First-principles data

PBEsol on HSE06 geometries run on zinc-blende GaAs (F-43m), interstitial As, charge 0, spin 1/2, about Cs symmetry, nucleus: As with 1 As at 2.38 Å and 3 Ga at 2.38 to 2.59 Å, part of the defect, 2.38 Å from the atom with the most spin finished: quadrupole coupling eQVzz/h of ⁷⁵As = -115 MHz, net spin on the atom (in its Voronoi cell) = 0.204 electrons